Calculated properties

Task: estimate the DFT-r2SCAN result for O interstitial at the asymmetric Σ27 (1 -4 1)/(-11 -4 5) grain boundary in fcc Ir (35.4° misorientation) (site 40 of 123, sorted from most to least stable with an ML potential, 1.06 solute atoms nm⁻²) (remark: not checked against measurements; the solute changed the boundary's structure).
Answer: energy change on moving the solute from its most stable site in bulk Ir to this site (negative if bound) -1.15 eV